Calculated properties

Na3Cl2Br (P-6m2, No. 187) / DFT (PBE) / formation energy -1.7 eV per atom
In4BP5 (Cm, No. 8) / r2SCAN meta-GGA / formation energy -0.2 eV per atom
CdSnAsP (I2_12_12_1, No. 24) / PBE+D3 / formation energy -0.1 eV per atom
WSiC2 (R3m, No. 160) / DFT (PBE) (remark: doubtful: it includes the strain energy of another functional's geometry) / formation energy 0.3 eV per atom